With r2SCAN+U+rVV10, we obtain for MnO2 (R-3m) a 3d orbital population per Mn atom (occupied states) of 4.8, a centre of gravity of the occupied Mn 3d states with respect to the top of the valence band of -3.84 eV, a 2p orbital population per O atom (occupied states) of 4.8 and a centre of gravity of the occupied O 2p states with respect to the top of the valence band of -2.86 eV.

Calculations on the lithium silver iodide Li4AgI5 (P3m1, no. 156) with r2SCAN+rVV10 yield a 4d orbital population per Ag atom (occupied states) of 9.9, a centre of gravity of the occupied Ag 4d states with respect to the top of the valence band of -2.85 eV, a 5p orbital population per I atom (occupied states) of 5.6 and a centre of gravity of the occupied I 5p states with respect to the top of the valence band of -2.17 eV.

With r2SCAN+U, we obtain for the silver copper rhodium oxide AgCuRhO4 (Imma, no. 74) a 4d orbital population per Ag atom (occupied states) of 9.6, an occupied Ag 4d band centre relative to E_F of -2.52 eV, a 3d orbital population per Cu atom (occupied states) of 9.2, an occupied Cu 3d band centre relative to E_F of -3.87 eV, a 4d orbital population per Rh atom (occupied states) of 6.9 and an occupied Rh 4d band centre relative to E_F of -3.47 eV.

With r2SCAN, we obtain for KMnTc2O8 (P-3m1) a 2p orbital population per O atom (occupied states) of 4.8 and an occupied O 2p band centre relative to E_F of -5.37 eV.

With r2SCAN, we obtain for intermetallic Mg8Ag6Al (R-3, no. 148) a 4d orbital population per Ag atom (occupied states) of 9.9, an occupied Ag 4d band centre relative to E_F of -5.45 eV, a 3p orbital population per Al atom (occupied states) of 3.1 and an occupied Al 3p band centre relative to E_F of -2.80 eV.

Calculations on Ni12IrGe3 (P4/mmm) with r2SCAN yield a 4p orbital population per Ge atom (occupied states) of 3.1 and an occupied Ge 4p band centre relative to E_F of -4.99 eV.

Calculations on skutterudite PrFe4Sb12 with r2SCAN yield a 5d orbital population per Pr atom (occupied states) of 2.3, an occupied Pr 5d band centre relative to E_F of -3.15 eV, a 3d orbital population per Fe atom (occupied states) of 7.1, an occupied Fe 3d band centre relative to E_F of -1.75 eV, a 5s orbital population per Sb atom (occupied states) of 1.7 and an occupied Sb 5s band centre relative to E_F of -9.44 eV.

With r2SCAN+U+rVV10, we obtain for the lead copper chloride Pb2Cu2Cl7 (C2/m, no. 12) a 6s orbital population per Pb atom (occupied states) of 2.0, a centre of gravity of the occupied Pb 6s states with respect to the top of the valence band of -6.34 eV, a 6p orbital population per Pb atom (occupied states) of 1.2, a 3d orbital population per Cu atom (occupied states) of 9.6, a centre of gravity of the occupied Cu 3d states with respect to the top of the valence band of -2.11 eV and a 3p orbital population per Cl atom (occupied states) of 5.5.

With r2SCAN, we obtain for the zirconium nickel platinum silicide Zr2Ni3PtSi4 (P-4m2, no. 115) a 3p orbital population per Si atom (occupied states) of 3.0 and an occupied Si 3p band centre relative to E_F of -4.57 eV.

With r2SCAN, we obtain for K4Tl3MnO8 (C2/m) a 3d orbital population per Mn atom (occupied states) of 4.9, a centre of gravity of the occupied Mn 3d states with respect to the top of the valence band of -2.93 eV, a 2p orbital population per O atom (occupied states) of 5.0 and a centre of gravity of the occupied O 2p states with respect to the top of the valence band of -2.72 eV.

With r2SCAN+rVV10, we obtain for Th(C2O4)2·2H2O (C2/c) a 6d orbital population per Th atom (occupied states) of 1.4, a centre of gravity of the occupied Th 6d states with respect to the top of the valence band of -4.44 eV, a 5f orbital population per Th atom (occupied states) of 0.5, a centre of gravity of the occupied Th 5f states with respect to the top of the valence band of -2.77 eV, a 1s orbital population per H atom (occupied states) of 0.4 and a centre of gravity of the occupied H 1s states with respect to the top of the valence band of -6.82 eV.

Calculations on intermetallic Ti3Zn2Ga2 (Cmmm, no. 65) with r2SCAN yield a 3d orbital population per Ti atom (occupied states) of 3.1, an occupied Ti 3d band centre relative to E_F of -1.53 eV, a 3d orbital population per Zn atom (occupied states) of 9.9, an occupied Zn 3d band centre relative to E_F of -7.50 eV, a 4s orbital population per Ga atom (occupied states) of 1.2 and an occupied Ga 4s band centre relative to E_F of -6.99 eV.

Calculations on ZrV2Ga4 (I4/mmm) with r2SCAN yield a 4p orbital population per Ga atom (occupied states) of 2.3 and an occupied Ga 4p band centre relative to E_F of -3.73 eV.

With r2SCAN, we obtain for lithium niobate (Pbcm, no. 57) a 4d orbital population per Nb atom (occupied states) of 2.5, a centre of gravity of the occupied Nb 4d states with respect to the top of the valence band of -3.37 eV, a 2p orbital population per O atom (occupied states) of 4.9 and a centre of gravity of the occupied O 2p states with respect to the top of the valence band of -1.91 eV.

With r2SCAN, we obtain for the scandium gallium antimonide Sc5GaSb2 (I4/mcm, no. 140) a 3d orbital population per Sc atom (occupied states) of 1.9, an occupied Sc 3d band centre relative to E_F of -1.64 eV, a 4s orbital population per Ga atom (occupied states) of 1.2, an occupied Ga 4s band centre relative to E_F of -6.45 eV, a 4p orbital population per Ga atom (occupied states) of 2.7 and an occupied Ga 4p band centre relative to E_F of -2.11 eV.

Calculations on intermetallic Ba2PtAuZn (P21/m, no. 11) with r2SCAN yield a 3d orbital population per Zn atom (occupied states) of 10 and an occupied Zn 3d band centre relative to E_F of -7.43 eV.